formula, space group, functional, result
hexagonal AuPd, P6̄m2, HSE, calculated energy gap 0.00 eV
orthorhombic Ba₂Cu₃P, Pmm2, HSE, calculated energy gap 0.00 eV
orthorhombic MoSi₂Ta₂Zr, Fmm2, HSE, volume per atom 16.3 A^3/atom
tetragonal Ge₂Mo₅Zr, P4̄m2, GGA-PBEsol, lowest zone-center optical phonon frequency (negative if imaginary) 137.2 cm-1; ρph(300 K) in the ab plane 25.22 uOhm cm; c-axis ρe-ph at 300 K 33.54 uOhm cm; total EPC strength λ 0.463; mean free path of electrons at 300 K 5.011 nm